DFT results

When the reaction HCOOH* → HCOO* + H* on Ru(0001) precovered with 1.9 (MeCp) per nm² (1.59 nm² cell) is calculated with optB88-vdW//rev-vdW-DF2 (remark: the same calculation in rev-vdW-DF2 missed its lab check on clean surfaces' barriers; the clean surface's cell may differ in width), the coverage-induced shift of the transition-state energy from its clean-surface value, both relative to the gas phase is -0.09 eV.